Simulation summary

Compound, Symmetry, Functional, Result
orthorhombic La11Cu4Al9, No. 65, r2SCAN, mean Bader charge (La) 1.11 e; mean Bader charge (Cu) -1.11 e; mean Bader charge (Al) -0.87 e
orthorhombic PbPuO4, No. 57, r2SCAN, effective density of valence states at 300 K 7.3e+20 per cm³; distance to the next valence band of its spin 0.00 eV; distance to the valence top of the other spin 0.16 eV